First-principles data

Nb5Mo3 (P4/mmm) (+2% biaxial strain in the (100) plane, other dimensions held) was studied in DFT-PBEsol, where its theoretical bandgap energy equals 0.00 eV.
In₄GeSb₂Se (I4̄2m) was studied in DFT-PBEsol, where its volume per atom equals 32.0 Å³ per atom.